Computed values

CsGaS2-mC16 in C2/c
functional: QSGW
lowest direct quasiparticle bandgap at the QSGW level: 5.93 eV

Cd4Zn4S7 in F-43m
functional: QSGW
lowest direct quasiparticle bandgap at the QSGW level: 2.71 eV

In3SbAs2 in Cmc21
functional: QSGW
lowest direct quasiparticle bandgap at the QSGW level: 0.48 eV

ordered Mg0.5Cd0.5As2 in F222
functional: QSGW
lowest direct quasiparticle bandgap at the QSGW level: 1.79 eV

Sr3SnSeS3 in R3m
functional: QSGW
lowest direct quasiparticle bandgap at the QSGW level: 2.57 eV

HgP2 in P63/mmc
functional: QSGW
lowest direct quasiparticle bandgap at the QSGW level: 1.05 eV

Be2C in Fm-3m
functional: QSGW
lowest direct quasiparticle bandgap at the QSGW level: 6.02 eV

Ta2SiTe4 in P2_1/c
functional: QSGW
lowest direct quasiparticle bandgap at the QSGW level: 0.66 eV

AgF3 in C2/c
functional: QSGW
lowest direct quasiparticle bandgap at the QSGW level: 3.88 eV

Mg2CdTe3 in Cmc2_1
functional: QSGW
lowest direct quasiparticle bandgap at the QSGW level: 3.76 eV